Calculated properties

Q: What does ωB97M-V//ωB97X-D3(BJ) give for gaseous Sn(allyl)Cl3 (name: (allyl)trichlorotin)?
A: The C 2p character of the orbital vacated on vertical ionization is 78 %, the Cl 3p character of the orbital vacated on vertical ionization is 10 % and the r_rms of the orbital vacated on vertical ionisation is 2.1 Å.